Relaxed structures from a DFT study of CH3N(CH3)CH2C(CH3)O adsorbed on Al/Ni-terminated NiAl(110) precovered with 2.4 dmap per nm²

They can include metastable forms and reference structures, such as a clean host or a free molecule. Learned potentials proposed many of the starting structures, and made any amorphous part.

A slab (Al56C25H59N5Ni56O5), relaxed in rev-vdW-DF2 with the first 56 atoms held:
206
Lattice="14.112 0 0 -4.704 11.6418 0 0 0 27.5" pbc="T T F"
Ni 0 0 6
Ni 7.056 0 6
Al 4.704 0.832 6
Al 11.76 0.832 6
Ni 2.352 1.663 6
Ni 9.408 1.663 6
Al 0 2.495 6
Al 7.056 2.495 6
Ni 4.704 3.326 6
Ni 11.76 3.326 6
Al 2.352 4.158 6
Al 9.408 4.158 6
Ni 0 4.989 6
Ni 7.056 4.989 6
Al -2.352 5.821 6
Al 4.704 5.821 6
Ni 2.352 6.652 6
Ni 9.408 6.652 6
Al 0 7.484 6
Al 7.056 7.484 6
Ni -2.352 8.316 6
Ni 4.704 8.316 6
Al 2.352 9.147 6
Al 9.408 9.147 6
Ni 0 9.979 6
Ni 7.056 9.979 6
Al -2.352 10.81 6
Al 4.704 10.81 6
Ni 3.528 0 8.037
Ni 10.584 0 8.037
Al 1.176 0.832 8.037
Al 8.232 0.832 8.037
Ni 5.88 1.663 8.037
Ni 12.936 1.663 8.037
Al 3.528 2.495 8.037
Al 10.584 2.495 8.037
Ni 1.176 3.326 8.037
Ni 8.232 3.326 8.037
Al -1.176 4.158 8.037
Al 5.88 4.158 8.037
Ni 3.528 4.989 8.037
Ni 10.584 4.989 8.037
Al 1.176 5.821 8.037
Al 8.232 5.821 8.037
Ni -1.176 6.652 8.037
Ni 5.88 6.652 8.037
Al 3.528 7.484 8.037
Al 10.584 7.484 8.037
Ni 1.176 8.316 8.037
Ni 8.232 8.316 8.037
Al -1.176 9.147 8.037
Al 5.88 9.147 8.037
Ni -3.528 9.979 8.037
Ni 3.528 9.979 8.037
Al 1.176 10.81 8.037
Al 8.232 10.81 8.037
Ni 7.077 0.025 10.013
Al 11.768 0.827 10.027
Ni 9.41 1.641 10.022
Al 0.005 2.493 10.042
Al 7.068 2.51 10.05
Ni 11.754 3.316 10.015
Al 4.711 5.824 10.05
Al 11.737 5.803 10.04
Ni 9.388 6.637 10.029
Al 7.058 7.48 10.033
Ni 4.711 8.339 10.047
Al 2.353 9.149 10.04
Al 9.397 9.144 10.032
Ni 7.029 9.963 10.038
Al -2.365 10.836 10.045
Ni 0.017 0.011 10.058
Al 4.716 0.849 10.065
Ni 2.37 1.674 10.122
Ni 4.694 3.322 10.089
Al 2.345 4.152 10.061
Al 9.402 4.153 10.056
Ni 0.006 5.014 10.071
Ni 2.328 6.649 10.07
Al 0.001 7.489 10.095
Ni -2.332 8.322 10.073
Ni -0.011 9.97 10.082
Al 4.702 10.81 10.066
Ni 7.073 5.001 10.175
Ni 10.604 0.001 11.932
Ni 12.941 1.649 11.946
Ni 3.534 4.967 11.942
Ni -1.261 6.544 11.948
Ni 5.897 6.742 11.921
Ni 8.18 8.291 11.942
Ni -3.567 9.989 11.947
Ni 3.524 9.993 11.943
Ni 3.511 0.035 11.954
Ni 5.957 1.706 11.968
Ni 1.16 3.285 11.957
Ni 8.286 3.259 11.956
Ni 10.519 4.976 11.988
Ni 1.299 8.334 11.995
Al 10.603 2.485 12.142
Al -1.202 4.114 12.114
Al 3.555 7.466 12.138
Al 10.539 7.484 12.07
Al 8.206 10.784 12.088
Al 1.201 10.882 12.091
Al -1.266 9.267 12.173
Al 5.896 4.172 12.266
Al 1.181 5.754 12.364
Al 1.147 0.813 12.458
Al 8.291 0.803 12.474
Al 3.55 2.494 12.554
Al 8.278 5.875 12.645
Al 5.869 9.138 12.583
O -0.36 8.233 13.376
O 6.88 5.009 13.694
O 3.525 2.528 14.348
O 5.702 9.214 14.378
H 6.028 11.25 14.416
H 3.463 10.146 14.595
H 9.792 10.298 14.628
H 12.868 0.352 14.679
N 0.951 5.934 14.657
H 10.345 7.886 14.744
H 6.334 0.141 14.847
N 8.405 0.577 14.794
N 0.838 0.695 14.843
H -0.782 2.059 14.767
H -0.122 4.138 14.816
H 2.322 4.309 14.768
H -1.137 5.595 14.767
H 3.037 5.924 14.826
H 1.828 7.824 14.783
C -0.271 8.166 14.802
H 8.663 8.48 14.782
H 3.503 0.556 14.946
H 6.734 1.861 14.909
H 10.334 1.444 15.029
H 8.967 2.572 15.009
H 10.783 5.574 14.958
N 8.856 6.4 14.964
H -0.752 10.27 14.998
C 5.558 10.451 15.038
H -2.635 10.624 15.046
C 6.813 5.017 15.133
C 13.557 1.058 15.16
H 4.793 4.226 15.194
H 9.49 4.4 15.217
C -0.203 5.176 15.166
C 2.189 5.321 15.169
C 0.927 7.318 15.177
H -1.211 7.72 15.177
C 9.361 7.753 15.221
C 4.067 10.833 15.213
C -3.667 10.933 15.241
C 7.042 0.867 15.266
C 3.216 1.562 15.316
H 6.94 7.144 15.309
H 0.955 9.886 15.281
C 9.3 1.59 15.37
H 4.934 6.007 15.353
C -0.074 9.533 15.445
H 1.362 2.606 15.528
H 7.322 4.101 15.495
C 9.82 5.415 15.462
C 1.715 1.572 15.65
C 5.385 5.043 15.629
C 7.542 6.264 15.599
H 7.348 10.13 16.216
H 13.397 1.031 16.259
H -0.222 5.205 16.273
H 2.175 5.3 16.278
H 1 7.284 16.283
H 9.476 7.939 16.308
H 3.761 10.702 16.274
H -3.898 10.791 16.315
H 7.004 0.825 16.373
H 5.045 2.016 16.398
C 6.287 10.373 16.379
H 9.264 1.568 16.478
H -0.267 9.474 16.527
C 3.983 1.855 16.61
H 9.948 5.508 16.561
H 1.562 1.295 16.716
H 5.366 4.946 16.728
H 7.638 6.256 16.708
H 6.224 11.319 16.941
H 5.841 9.572 16.993
H 3.592 2.769 17.089
H 3.885 1.02 17.323
O -1.664 7.359 17.663
H -1.904 4.856 18.25
C -2.458 6.92 18.476
H 8.32 9.107 18.506
H 9.079 10.716 18.525
N 10.423 9.108 18.593
H -1.629 9.501 18.746
H -2.673 10.939 18.657
H 9.578 7.209 18.762
C 9.139 9.699 18.94
C 11.765 5.508 19.014
C 10.505 7.741 19.046
C -2.584 9.926 19.076
H 10.797 5.105 19.346
H -1.673 5.517 19.886
H 8.98 9.768 20.041
H 10.559 7.65 20.163
H -2.58 10.011 20.187

A slab (Al56C25H59N5Ni56O5), relaxed in rev-vdW-DF2 with the first 56 atoms held:
206
Lattice="14.112 0 0 -4.704 11.6418 0 0 0 27.5" pbc="T T F"
Ni 0 0 6
Ni 7.056 0 6
Al 4.704 0.832 6
Al 11.76 0.832 6
Ni 2.352 1.663 6
Ni 9.408 1.663 6
Al 0 2.495 6
Al 7.056 2.495 6
Ni 4.704 3.326 6
Ni 11.76 3.326 6
Al 2.352 4.158 6
Al 9.408 4.158 6
Ni 0 4.989 6
Ni 7.056 4.989 6
Al -2.352 5.821 6
Al 4.704 5.821 6
Ni 2.352 6.652 6
Ni 9.408 6.652 6
Al 0 7.484 6
Al 7.056 7.484 6
Ni -2.352 8.316 6
Ni 4.704 8.316 6
Al 2.352 9.147 6
Al 9.408 9.147 6
Ni 0 9.979 6
Ni 7.056 9.979 6
Al -2.352 10.81 6
Al 4.704 10.81 6
Ni 3.528 0 8.037
Ni 10.584 0 8.037
Al 1.176 0.832 8.037
Al 8.232 0.832 8.037
Ni 5.88 1.663 8.037
Ni 12.936 1.663 8.037
Al 3.528 2.495 8.037
Al 10.584 2.495 8.037
Ni 1.176 3.326 8.037
Ni 8.232 3.326 8.037
Al -1.176 4.158 8.037
Al 5.88 4.158 8.037
Ni 3.528 4.989 8.037
Ni 10.584 4.989 8.037
Al 1.176 5.821 8.037
Al 8.232 5.821 8.037
Ni -1.176 6.652 8.037
Ni 5.88 6.652 8.037
Al 3.528 7.484 8.037
Al 10.584 7.484 8.037
Ni 1.176 8.316 8.037
Ni 8.232 8.316 8.037
Al -1.176 9.147 8.037
Al 5.88 9.147 8.037
Ni -3.528 9.979 8.037
Ni 3.528 9.979 8.037
Al 1.176 10.81 8.037
Al 8.232 10.81 8.037
Al 11.786 0.847 10.003
Ni 9.412 1.644 10.027
Al 0.013 2.496 10.042
Al 7.06 2.502 10.043
Ni 11.764 3.328 10.012
Al 9.409 4.163 10.047
Al 4.697 5.806 10.03
Al 11.745 5.812 10.039
Ni 2.306 6.637 10.05
Ni 9.399 6.649 10.042
Al 7.067 7.476 10.042
Al 9.399 9.147 10.039
Ni 7.034 9.982 10.04
Al -2.367 10.832 10.049
Ni 0.017 0.008 10.069
Ni 7.098 0.007 10.065
Al 4.713 0.833 10.052
Ni 2.367 1.666 10.113
Ni 4.689 3.309 10.067
Al 2.343 4.144 10.054
Ni 0.01 5.011 10.067
Al -0.011 7.486 10.077
Ni -2.336 8.325 10.083
Ni 4.707 8.341 10.088
Al 2.355 9.152 10.075
Ni -0.022 9.96 10.086
Al 4.702 10.805 10.091
Ni 7.069 4.997 10.17
Ni 10.663 0.109 11.898
Ni 12.953 1.667 11.945
Ni 8.279 3.279 11.927
Ni 3.535 4.918 11.943
Ni 5.85 6.689 11.895
Ni 3.503 0.041 11.961
Ni 5.901 1.716 11.954
Ni 1.18 3.283 11.965
Ni 10.548 4.99 11.983
Ni -1.237 6.552 11.951
Ni 1.245 8.279 11.987
Ni 8.221 8.29 11.968
Ni -3.563 9.991 11.963
Ni 3.489 10.018 12.036
Al 10.608 2.529 12.134
Al -1.184 4.122 12.122
Al 3.508 7.397 12.089
Al 10.552 7.481 12.106
Al 8.211 10.79 12.117
Al 1.166 10.874 12.095
Al 5.933 9.116 12.232
Al -1.27 9.271 12.202
Al 5.899 4.168 12.284
Al 1.139 0.815 12.449
Al 8.24 0.854 12.384
Al 1.195 5.737 12.395
Al 8.257 5.835 12.5
Al 3.539 2.479 12.62
O -0.362 8.256 13.425
O 6.937 5.04 13.702
O 4.804 9.433 13.653
H 5.771 11.126 14.321
O 3.53 2.491 14.417
N 1.053 5.959 14.639
H 12.8 0.374 14.707
N 8.263 0.689 14.698
H 1.894 7.875 14.717
C 5.104 10.331 14.724
H 9.685 10.323 14.717
H 6.162 0.434 14.802
H 6.701 2.114 14.774
H 13.267 2.08 14.787
H 9.075 2.615 14.763
H 2.438 4.342 14.771
H -1.03 5.588 14.768
H 3.149 5.963 14.787
C -0.213 8.162 14.839
N 0.769 0.711 14.886
H 10.276 1.329 14.95
H 0.002 4.152 14.859
H 10.509 7.81 14.935
H 8.837 8.402 14.9
H 2.979 10.323 14.927
H 3.427 0.527 15.033
H 10.927 5.46 15.036
C 6.965 4.941 15.136
N 9.028 6.329 15.123
H -2.724 10.627 15.056
C 6.937 1.119 15.173
C 13.488 1.081 15.191
C 9.259 1.636 15.226
H 4.957 4.099 15.228
C -0.089 5.199 15.18
C 2.306 5.362 15.152
C 1.026 7.35 15.158
H -1.122 7.667 15.239
H 0.874 10.001 15.176
H -0.887 10.188 15.221
C 3.816 10.97 15.233
C -3.741 10.956 15.294
C 3.157 1.546 15.382
H 7.509 4.015 15.401
H 9.629 4.333 15.443
H 7.103 7.04 15.423
C 9.51 7.678 15.381
H 6.763 9.144 15.414
H 1.321 2.636 15.499
C -0.062 9.525 15.502
C 9.994 5.351 15.608
H 5.062 5.853 15.562
C 1.646 1.601 15.675
C 5.561 4.883 15.71
C 7.698 6.152 15.689
C 5.84 9.578 15.823
H 5.204 8.771 16.22
H 6.927 1.132 16.281
H 13.319 1.065 16.288
H 9.177 1.711 16.33
H -0.097 5.256 16.285
H 2.289 5.373 16.258
H 1.17 7.316 16.254
H 3.814 11.029 16.341
H -3.933 10.835 16.381
H 4.968 1.935 16.526
H 9.578 7.887 16.473
H -0.04 9.422 16.599
H 1.463 1.371 16.749
C 3.892 1.832 16.697
H 10.201 5.488 16.694
H 6.108 10.256 16.651
H 5.608 4.667 16.791
H 7.736 6.085 16.803
H 3.529 2.78 17.131
H 3.722 1.027 17.43
O 3.157 7.827 17.86
H 5.705 7.522 18.208
H 1.411 3.647 18.267
H 3.36 4.841 18.486
C 3.66 6.933 18.518
H -0.167 4.399 18.608
N 1.472 5.707 18.691
C 0.894 4.386 18.896
C 5.11 6.975 18.95
C 2.885 5.707 18.986
H 5.529 5.972 19.111
H -0.313 6.712 19.128
H 1.153 7.719 19.206
C 0.743 6.727 19.433
H 5.171 7.52 19.906
H 0.958 4.048 19.956
H 3.104 5.569 20.077
H 0.787 6.559 20.534

A slab (Al56C25H59N5Ni56O5), relaxed in rev-vdW-DF2 with the first 56 atoms held:
206
Lattice="14.112 0 0 -4.704 11.6418 0 0 0 27.5" pbc="T T F"
Ni 0 0 6
Ni 7.056 0 6
Al 4.704 0.832 6
Al 11.76 0.832 6
Ni 2.352 1.663 6
Ni 9.408 1.663 6
Al 0 2.495 6
Al 7.056 2.495 6
Ni 4.704 3.326 6
Ni 11.76 3.326 6
Al 2.352 4.158 6
Al 9.408 4.158 6
Ni 0 4.989 6
Ni 7.056 4.989 6
Al -2.352 5.821 6
Al 4.704 5.821 6
Ni 2.352 6.652 6
Ni 9.408 6.652 6
Al 0 7.484 6
Al 7.056 7.484 6
Ni -2.352 8.316 6
Ni 4.704 8.316 6
Al 2.352 9.147 6
Al 9.408 9.147 6
Ni 0 9.979 6
Ni 7.056 9.979 6
Al -2.352 10.81 6
Al 4.704 10.81 6
Ni 3.528 0 8.037
Ni 10.584 0 8.037
Al 1.176 0.832 8.037
Al 8.232 0.832 8.037
Ni 5.88 1.663 8.037
Ni 12.936 1.663 8.037
Al 3.528 2.495 8.037
Al 10.584 2.495 8.037
Ni 1.176 3.326 8.037
Ni 8.232 3.326 8.037
Al -1.176 4.158 8.037
Al 5.88 4.158 8.037
Ni 3.528 4.989 8.037
Ni 10.584 4.989 8.037
Al 1.176 5.821 8.037
Al 8.232 5.821 8.037
Ni -1.176 6.652 8.037
Ni 5.88 6.652 8.037
Al 3.528 7.484 8.037
Al 10.584 7.484 8.037
Ni 1.176 8.316 8.037
Ni 8.232 8.316 8.037
Al -1.176 9.147 8.037
Al 5.88 9.147 8.037
Ni -3.528 9.979 8.037
Ni 3.528 9.979 8.037
Al 1.176 10.81 8.037
Al 8.232 10.81 8.037
Al 4.711 0.833 10.044
Al 11.788 0.845 10.006
Ni 9.415 1.644 10.032
Al 0.013 2.493 10.047
Al 7.063 2.504 10.05
Ni 11.764 3.327 10.021
Al 9.408 4.163 10.046
Ni -0.001 5 10.045
Al 4.699 5.807 10.043
Al 11.735 5.806 10.013
Al 7.071 7.477 10.04
Ni -2.342 8.317 10.042
Al 9.405 9.149 10.046
Ni 7.041 9.978 10.042
Al -2.361 10.822 10.047
Ni 0.019 0.009 10.066
Ni 7.106 0.006 10.056
Ni 2.36 1.671 10.108
Ni 4.68 3.31 10.068
Al 2.336 4.15 10.053
Ni 2.305 6.646 10.054
Ni 9.403 6.652 10.054
Al -0.008 7.486 10.083
Ni 4.709 8.339 10.095
Al 2.352 9.146 10.079
Ni -0.02 9.96 10.109
Al 4.71 10.805 10.089
Ni 7.074 4.999 10.156
Ni 3.505 0.025 11.942
Ni 10.669 0.102 11.904
Ni 5.886 1.705 11.945
Ni 8.295 3.293 11.934
Ni 3.503 4.921 11.948
Ni -1.252 6.557 11.907
Ni 5.885 6.692 11.905
Ni 12.956 1.66 11.953
Ni 1.173 3.301 11.97
Ni 10.558 4.988 11.975
Ni 1.225 8.245 12.011
Ni 8.235 8.271 11.972
Ni -3.53 9.993 11.963
Ni 3.496 10.011 12.022
Al 10.611 2.522 12.146
Al -1.18 4.119 12.133
Al 3.518 7.385 12.094
Al 10.603 7.494 12.112
Al 8.225 10.781 12.115
Al 1.175 10.878 12.087
Al 5.886 4.161 12.245
Al 5.943 9.116 12.245
Al -1.23 9.177 12.24
Al 1.149 0.817 12.441
Al 8.234 0.853 12.38
Al 1.141 5.772 12.397
Al 3.534 2.472 12.597
Al 8.318 5.857 12.658
O 0.006 8.938 13.607
O 6.917 4.967 13.669
O 4.796 9.418 13.665
H 5.717 11.141 14.324
O 3.478 2.537 14.391
H 12.879 0.225 14.705
N 8.196 0.675 14.683
H 6.61 2.076 14.742
N 0.941 6.036 14.716
H 9.847 10.248 14.665
C 5.063 10.335 14.728
H 6.097 0.382 14.761
H 13.27 1.949 14.841
H 8.978 2.607 14.766
H 2.193 4.319 14.818
H -1.165 5.805 14.797
H 10.473 7.703 14.836
H 1.952 7.871 14.82
H 8.829 8.377 14.759
N 0.833 0.655 14.88
H -0.228 4.305 14.93
H 10.754 5.283 14.928
H 3.022 5.875 14.87
C -0.118 8.385 14.917
H 2.928 10.304 14.868
H 10.195 1.341 14.979
N 8.911 6.29 14.996
H -1.093 7.864 14.99
H -2.57 10.632 14.959
H 3.515 0.591 15.069
C 6.855 1.081 15.141
H 4.759 4.269 15.133
C 6.809 4.987 15.109
C 13.538 0.947 15.208
C 9.168 1.634 15.238
C 2.134 5.338 15.22
C -0.26 5.362 15.233
H 4.959 6.047 15.173
C 1.025 7.425 15.226
C -3.595 10.9 15.241
C 3.752 10.954 15.207
H 7.019 7.093 15.291
C 9.457 7.623 15.256
C 3.177 1.601 15.385
H 1.285 2.585 15.548
H 7.257 4.056 15.5
H 9.389 4.29 15.48
C 5.364 5.091 15.54
C 9.836 5.285 15.536
H 6.756 9.22 15.469
C 7.578 6.196 15.604
C 1.669 1.565 15.689
H -0.747 10.324 15.665
C 5.805 9.619 15.849
C -0.073 9.51 15.954
H 0.944 9.926 16.027
H 6.834 1.098 16.248
H 5.204 8.778 16.236
H 13.379 0.886 16.305
H 9.057 1.717 16.336
H 2.128 5.316 16.331
H -0.294 5.427 16.34
H 1.133 7.359 16.33
H 9.507 7.819 16.349
H -3.747 10.739 16.33
H 3.722 11.005 16.317
H 4.957 2.185 16.491
H 5.31 5.08 16.64
H 10.075 5.502 16.597
C 3.897 1.983 16.686
H 7.63 6.175 16.711
H 6.024 10.312 16.678
H 1.51 1.295 16.757
H -0.371 9.139 16.948
H 3.449 2.899 17.108
H 3.816 1.176 17.433
O 7.724 3.459 18.083
H 4.365 6.396 18.505
H 5.578 7.68 18.729
H 6.882 1.13 18.754
C 6.796 3.277 18.85
H 4.894 4.194 18.884
N 6.306 5.729 18.956
C 5.236 6.703 19.102
C 5.885 4.402 19.33
H 7.822 7.137 19.285
C 6.469 1.908 19.407
H 8.327 5.438 19.45
H 5.387 1.764 19.535
C 7.514 6.147 19.652
H 4.909 6.832 20.16
H 6.934 1.813 20.401
H 5.741 4.28 20.435
H 7.362 6.22 20.754

A slab (Al56C25H59N5Ni56O5), relaxed in rev-vdW-DF2 with the first 56 atoms held:
206
Lattice="14.112 0 0 -4.704 11.6418 0 0 0 27.5" pbc="T T F"
Ni 0 0 6
Ni 7.056 0 6
Al 4.704 0.832 6
Al 11.76 0.832 6
Ni 2.352 1.663 6
Ni 9.408 1.663 6
Al 0 2.495 6
Al 7.056 2.495 6
Ni 4.704 3.326 6
Ni 11.76 3.326 6
Al 2.352 4.158 6
Al 9.408 4.158 6
Ni 0 4.989 6
Ni 7.056 4.989 6
Al -2.352 5.821 6
Al 4.704 5.821 6
Ni 2.352 6.652 6
Ni 9.408 6.652 6
Al 0 7.484 6
Al 7.056 7.484 6
Ni -2.352 8.316 6
Ni 4.704 8.316 6
Al 2.352 9.147 6
Al 9.408 9.147 6
Ni 0 9.979 6
Ni 7.056 9.979 6
Al -2.352 10.81 6
Al 4.704 10.81 6
Ni 3.528 0 8.037
Ni 10.584 0 8.037
Al 1.176 0.832 8.037
Al 8.232 0.832 8.037
Ni 5.88 1.663 8.037
Ni 12.936 1.663 8.037
Al 3.528 2.495 8.037
Al 10.584 2.495 8.037
Ni 1.176 3.326 8.037
Ni 8.232 3.326 8.037
Al -1.176 4.158 8.037
Al 5.88 4.158 8.037
Ni 3.528 4.989 8.037
Ni 10.584 4.989 8.037
Al 1.176 5.821 8.037
Al 8.232 5.821 8.037
Ni -1.176 6.652 8.037
Ni 5.88 6.652 8.037
Al 3.528 7.484 8.037
Al 10.584 7.484 8.037
Ni 1.176 8.316 8.037
Ni 8.232 8.316 8.037
Al -1.176 9.147 8.037
Al 5.88 9.147 8.037
Ni -3.528 9.979 8.037
Ni 3.528 9.979 8.037
Al 1.176 10.81 8.037
Al 8.232 10.81 8.037
Al 4.712 0.833 10.046
Al 11.786 0.846 10.005
Ni 9.412 1.644 10.03
Al 0.011 2.495 10.042
Ni 11.762 3.328 10.013
Al 9.409 4.165 10.043
Al 4.7 5.809 10.043
Al 11.74 5.811 10.032
Ni 2.313 6.642 10.047
Ni 9.394 6.648 10.036
Al 7.065 7.476 10.038
Al 9.397 9.147 10.039
Ni 7.032 9.979 10.042
Al -2.365 10.835 10.048
Ni 0.016 0.008 10.066
Ni 7.097 0.01 10.059
Ni 2.366 1.67 10.117
Al 7.062 2.505 10.051
Ni 4.684 3.312 10.066
Al 2.338 4.147 10.053
Ni 0.004 5.01 10.061
Al -0.005 7.488 10.083
Ni -2.331 8.327 10.074
Ni 4.708 8.34 10.097
Al 2.358 9.15 10.08
Ni -0.018 9.961 10.086
Al 4.7 10.804 10.095
Ni 7.07 4.998 10.155
Ni 10.662 0.108 11.9
Ni 5.886 1.706 11.949
Ni 12.956 1.663 11.95
Ni 8.293 3.303 11.931
Ni 3.516 4.92 11.946
Ni -1.247 6.547 11.937
Ni 5.883 6.696 11.909
Ni 3.513 0.045 11.959
Ni 1.169 3.284 11.966
Ni 10.539 4.99 11.984
Ni 1.255 8.276 12.004
Ni 8.213 8.275 11.966
Ni -3.562 9.992 11.958
Ni 3.495 10.005 12.041
Al 10.611 2.528 12.136
Al -1.19 4.119 12.122
Al 3.514 7.388 12.106
Al 10.56 7.485 12.08
Al 8.213 10.786 12.114
Al 1.174 10.871 12.091
Al -1.269 9.268 12.191
Al 5.888 4.161 12.251
Al 5.932 9.12 12.257
Al 1.147 0.812 12.441
Al 8.238 0.861 12.372
Al 1.175 5.739 12.369
Al 3.53 2.482 12.615
Al 8.306 5.86 12.676
O -0.351 8.3 13.441
O 6.905 4.968 13.683
O 4.836 9.442 13.703
H 5.757 11.191 14.293
O 3.453 2.539 14.407
H 12.844 0.28 14.715
N 8.244 0.727 14.68
H 9.035 2.659 14.722
N 0.894 5.963 14.732
H 8.815 8.399 14.721
H 9.809 10.276 14.681
C 5.118 10.39 14.732
H 6.141 0.458 14.759
H 13.259 1.999 14.813
H 6.675 2.143 14.751
H 2.211 4.297 14.834
H -1.206 5.691 14.778
H 10.451 7.713 14.821
H 1.832 7.823 14.821
N 0.8 0.68 14.915
H -0.244 4.206 14.887
H 10.698 5.269 14.944
H 2.971 5.886 14.94
C -0.258 8.231 14.855
H 2.989 10.355 14.902
H 10.246 1.391 14.958
N 8.878 6.316 14.998
H 3.478 0.596 15.092
C 6.908 1.143 15.144
H 4.728 4.297 15.136
C 6.774 5.023 15.12
H 4.92 6.076 15.124
H -0.742 10.33 15.076
H -2.63 10.645 15.107
C 13.507 1.004 15.21
C 9.222 1.694 15.211
C -0.299 5.254 15.215
C 0.92 7.35 15.231
C 9.433 7.65 15.238
H -1.207 7.802 15.236
C 3.811 11.015 15.221
C 2.098 5.304 15.254
H 6.985 7.134 15.256
H 0.975 9.962 15.278
C -3.67 10.925 15.301
C 3.152 1.608 15.407
H 7.218 4.102 15.54
C 5.324 5.134 15.527
H 6.834 9.31 15.473
C -0.04 9.599 15.493
H 1.267 2.605 15.587
H 9.321 4.329 15.563
C 9.791 5.315 15.565
C 7.538 6.243 15.596
C 1.645 1.581 15.723
C 5.887 9.714 15.859
H 13.326 0.974 16.306
H 6.888 1.155 16.251
H 9.114 1.796 16.309
H -0.353 5.29 16.323
H 1.008 7.33 16.34
H 9.477 7.865 16.327
H 5.301 8.88 16.281
H 3.795 11.082 16.33
H 2.064 5.258 16.364
H -3.904 10.772 16.377
H 4.95 2.173 16.489
H 5.254 5.156 16.625
H 10.052 5.571 16.613
H -0.176 9.55 16.586
C 3.89 1.987 16.698
H 7.58 6.247 16.704
H 6.117 10.433 16.663
H 1.492 1.312 16.792
H 3.459 2.912 17.119
H 3.805 1.186 17.451
O 7.721 3.564 18.098
H 4.216 6.34 18.488
H 5.364 7.681 18.72
H 6.983 1.2 18.76
C 6.791 3.34 18.852
H 4.849 4.167 18.864
N 6.186 5.768 18.949
C 5.068 6.689 19.09
C 5.825 4.423 19.32
H 7.63 7.247 19.289
C 6.519 1.957 19.403
H 5.442 1.761 19.509
H 8.214 5.574 19.456
C 7.367 6.243 19.653
H 4.729 6.799 20.146
H 6.967 1.885 20.407
H 5.675 4.295 20.424
H 7.204 6.307 20.754
